DFT results

When a freestanding (100)-oriented Hf0.5Zr0.5O2 thin film 6 cation layers thick, cut from the ferroelectric orthorhombic Pca2_1 phase (bare slab strained biaxially to +1.5%, with c as the polar axis and Hf planes alternating with Zr planes) is calculated with r²SCAN+rVV10 (remark: the same calculation in HSE06 missed its lab check; it may have no barrier to the lower form; only metastable; the k-mesh can miss a band edge), the ionisation energy (from the bulk band edge, polarization's positive face) is 7.70 eV and the ionisation energy (from the bulk band edge, polarization's negative face) is 7.87 eV.
When a freestanding ZrO2 membrane with (001) faces and 6 cation layers, derived from the monoclinic P21/c polymorph (p(1×2) cell, clean slab) is calculated with HSE06 on r²SCAN+rVV10 geometries (remark: this method missed its lab check; the k-mesh can miss a band edge), the ionisation energy (from the bulk band edge, mean of both faces) is 8.65 eV.
When a free-standing (-111) film of 6 cation layers cut from monoclinic (P21/c) HfO2 (bare, doped with 1 Ti for Hf per 44 Å² cell, dopants in the outermost cation layer) is calculated with r²SCAN+rVV10 (remark: not checked against measurements; the k-mesh can miss a band edge), the ionisation energy (face near the dopants) is 7.00 eV, the ionisation energy (far face) is 6.85 eV, the electron affinity (face near the dopants) is 3.58 eV, the electron affinity (far face) is 3.43 eV and the calculated band gap (counting any surface states) is 3.4 eV.
When an antipolar Pbca HfO2 (010) slab in vacuum (6 cation layers) (indices defined for lattice constants 10.0, 5.2, 5.0 Å, nothing adsorbed) is calculated with r²SCAN+rVV10 (remark: not checked against measurements; the k-mesh can miss a band edge), the ionisation energy (mean of both faces) is 8.32 eV, the electron affinity (mean of both faces) is 4.33 eV and the calculated band gap (counting any surface states) is 4.0 eV.
When a free-standing (11-20) film of 10 cation layers cut from wurtzite (P63mc) GaN (bare) is calculated with r²SCAN+rVV10 (remark: not checked against measurements; the k-mesh can miss a band edge), the ionisation energy (mean of both faces) is 6.10 eV, the electron affinity (mean of both faces) is 3.92 eV and the calculated band gap (counting any surface states) is 2.2 eV.
We ran one-shot HSE06 on r²SCAN+rVV10 orbitals and geometries on a free-standing β-Ga2O3 (100) slab (C2/m phase) with 6 cation layers (indexed on a 12.2 × 3.0 × 5.8 Å cell, 2×1 cell, with 1 × (O replaced by 2 F) on each face per 35 Å² cell) (remark: not checked against measurements; the k-mesh can miss a band edge) and found that its ionisation energy (mean of both faces) is 10.43 eV, its electron affinity (mean of both faces) is 6.17 eV and its calculated band gap (counting any surface states) is 4.2 eV.
When a freestanding (100)-oriented ZrO2 thin film 6 cation layers thick, cut from the ferroelectric orthorhombic Pca2_1 phase (polar axis c, 1×2 cell, bare, doped with 1 Al for Zr and 1 interstitial H per 51 Å² cell, dopants in the second cation layer) is calculated with r²SCAN+rVV10 (remark: not checked against measurements; the doped film is only metastable; the k-mesh can miss a band edge), the ionisation energy (face near the dopants) is 7.28 eV, the ionisation energy (far face) is 7.58 eV, the electron affinity (face near the dopants) is 3.41 eV, the electron affinity (far face) is 3.72 eV and the calculated band gap (counting any surface states) is 3.9 eV.
We ran r²SCAN+rVV10 on a substrate-free alpha-Al2O3 film (R-3c corundum) with (11-20) orientation and 3 layers of cations (indices defined for lattice constants 4.8, 4.8, 13.0 Å, nothing adsorbed) (remark: not checked against measurements; it may have no barrier to the lower form; only metastable; the k-mesh can miss a band edge) and found that its ionisation energy (mean of both faces) is 7.23 eV, its electron affinity (mean of both faces) is 3.32 eV and its calculated band gap (counting any surface states) is 3.9 eV.
We ran one-shot HSE06 on r²SCAN+rVV10 orbitals and geometries on an unsupported (110) nanosheet of 12 cation layers taken from cubic rock-salt AlN (Fm-3m) (uncovered surfaces) (remark: this method missed its lab check; the k-mesh can miss a band edge) and found that its ionisation energy (from the bulk band edge, mean of both faces) is 6.12 eV.
We ran r²SCAN+rVV10 on an unsupported (110) slab of rutile TiO2 (space group P42/mnm) containing 4 cation layers (2×1 supercell, 4 HF adsorbed on each surface per 38 Å² cell) (remark: the same calculation in HSE06 missed its lab check; some molecules are loosely bound and turn easily; sensitive to the arrangement of H; the k-mesh can miss a band edge) and found that its ionisation energy (from the bulk band edge, mean of both faces) is 8.24 eV.
We ran one-shot HSE06 on r²SCAN+rVV10 orbitals and geometries on a free-standing (110) film of 4 cation layers cut from rutile (P42/mnm) SnO2 (2×1 cell, with 2 × (O replaced by NH) on each face per 43 Å² cell) (remark: this method missed its lab check; sensitive to the arrangement of H; the k-mesh can miss a band edge) and found that its ionisation energy (from the bulk band edge, mean of both faces) is 7.52 eV.
When an unsupported (100) nanosheet of 12 cation layers taken from cubic rock-salt ZnO (Fm-3m) (uncovered surfaces) is calculated with r²SCAN+rVV10 (remark: not checked against measurements; the k-mesh can miss a band edge), the ionisation energy (mean of both faces) is 5.26 eV, the electron affinity (mean of both faces) is 3.83 eV and the calculated band gap (counting any surface states) is 1.4 eV.